WMoN₂ (Imm2), (100) facet, thickness t = 5.7 Å / optB88-vdW / work function Φ: 4.8 eV
YAlGe (Cmcm), (010) facet, thickness t = 15.5 Å / PBE / work function Φ: 2.5 eV
CrB-type NbB, (001) facet, thickness t = 9.5 Å / PBE / work function Φ: 3.4 eV; vs observed: NbB (Cmcm): work function = 3.61 eV (298 K)
hexagonal CrSi₂, (0001) facet, thickness t = 12.6 Å / rSCAN (remark: doubtful) / work function Φ: 4.2 eV; vs observed: CrSi2 (P6222): work function = 3.9 eV (approximate mid-value of reported values)